{"formula": "MgCdZnS3", "sg": "C2221", "xc": "LDA", "formation energy per atom [eV per atom]": -1.00}
{"formula": "Al2In4As5P", "sg": "P1, no. 1", "xc": "PBEsol+D3", "remark": "doubtful: it includes the strain energy of another functional's geometry", "formation energy per atom [eV per atom]": -0.27}